DFT results

Calculations on rhombohedral Y₄SeO₂ [R3̄m] with r2SCAN+D3(BJ)-ATM yield a formation energy per atom of -2.29 eV/atom.
With SevenNet-l3i5 (machine-learned potential), we obtain for Mn3CoPtNi [P4mm] a formation energy per atom of -0.19 eV/atom.
With TM, we obtain for AuInSn [C2/m] (remark: doubtful: it includes the strain energy of another functional's geometry) a formation energy per atom of -0.11 eV/atom.
Calculations on rhombohedral MnCaCl₆ [R3̄] with hybrid DFT (HSE06) yield a formation energy per atom of -1.41 eV/atom.
Calculations on trigonal HfSc₂N₃ [P3̄m1] with DFT (r2SCAN) yield a formation energy per atom of -2.21 eV/atom.
With DFT (LDA), we obtain for tetragonal Ga₆CoBa [P4/mmm] (remark: doubtful: it includes the strain energy of another functional's geometry) a formation energy per atom of -0.36 eV/atom.
Calculations on tetragonal B₇N₂P₅ [I4̄m2] with SG4 yield a formation energy per atom of -0.31 eV/atom.
With rVV10, we obtain for Y2SeO5 [Aem2] a formation energy per atom of -2.73 eV/atom.
Calculations on SrPd3Ge [Imma] with vdW-DF-cx (remark: doubtful: it includes the strain energy of another functional's geometry) yield a formation energy per atom of -0.59 eV/atom.
Calculations on tetragonal HgCdSe₂ [I4̄2d] with PET-MAD-S 1.6 (machine-learned potential) yield a formation energy per atom of -0.51 eV/atom.
With DFT-PBEsol, we obtain for rhombohedral Hf₂Zr₂C₃N [R3̄m] a formation energy per atom of -1.25 eV/atom.
With DFT (r2SCAN), we obtain for cubic Ir₂TiGe [Fm3̄m] a formation energy per atom of -0.44 eV/atom.
Calculations on tetragonal Ru₆AgPt [P4/mmm] with rev-vdW-DF2 (remark: doubtful: it includes the strain energy of another functional's geometry) yield a formation energy per atom of 0.34 eV/atom.
Calculations on NaYSSe [R3m] with hybrid DFT (HSE06) yield a formation energy per atom of -1.99 eV/atom.
Calculations on monoclinic TiLa₄PS₂ [P2/m] with hybrid DFT (HSE06) yield a formation energy per atom of -1.34 eV/atom.
Calculations on orthorhombic Hf₃Pb₂CaO₉ [Cmmm] with DFT (r2SCAN) yield a formation energy per atom of -3.08 eV/atom.